Computed values

[PBE0-D3(BJ)/SMD//B3LYP-D4 with no outer waters and a literature proton hydration energy] aqueous deprotonation reaction [Cr(C2H6O7P2)(H2O)4]⁺ → [Cr(C2H5O7P2)(H2O)4] + H⁺, ligand, in any protonation state: 1-hydroxyethane-1,1-diphosphonate (remark: the same calculation in ωB97M-V/SMD missed its lab check; the method's mean absolute error on like measurements is 4.1 log units): pK_a at 25 °C = 1.9
[DD-r2SCAN] ZnTe (space group F-43m), vacancy of Zn, net spin 0 μB at charge 0 and 1 μB at charge -1 (remark: the spin is unsure): charge-state transition level (-/0) referenced to the VBM = 0.24 eV, charge-state transition level (-/0) under the CBM = 2.26 eV
[HSE06 on r2SCAN geometries] amorphous In-Zn oxide (In:Zn = 1:2), O atom (neighbours Zn at 1.84 Å (which has 3 O), Zn at 1.89 Å (4 O), In at 2.02 Å (5 O); 3.56 Å from the defect) at an O vacancy (charge 0; the missing O was bonded to 1 In and 3 Zn; nearest metals Zn at 1.7 Å, In at 2.4 Å, Zn at 2.4 Å, Zn at 2.7 Å and Zn at 3.0 Å) (remark: such values missed their lab check; a learned potential made the glass): ¹⁷O quadrupolar coupling constant C_Q = 4.13 MHz, asymmetry ηQ of the quadrupole coupling tensor = 0.77
[rev-vdW-DF2] gaseous Y(C14H26NO2)3 (C14H26NO2 has SMILES COCCN=C(C=C([O-])C(C)(C)C)C(C)(C)C), from the P21/c crystal, 4 f.u. per primitive cell, hypothetical, assumed isostructural with the Er analogue: total dipole moment = 3.00 D, average Y–O bond length = 2.314 Å, average Y–N bond length = 2.449 Å